First-principles data

compound & space group & theory & remark & bulk modulus [GPa] \\
\hline
Hf$_2$Mo & #12 & SevenNet-l3i5 (machine-learned potential) & doubtful: it relaxed to a cell whose proportions differ from the given one's by over 8% & 141 \\
W2Ta3Ni & P4/mmm & PBEsol & - & 244 \\